Q: What does r2SCAN meta-GGA give for a pair made of a vacant carbon site and a hydrogen interstitial defect in 3C-carborundum (3C polytype, charge +3, nearly C3v symmetry) (remark: the H fills the vacancy)?
A: The length of the shortest H–Si bond at the defect center is 1.786 Å and the total spin moment m_spin is 0 μ_B.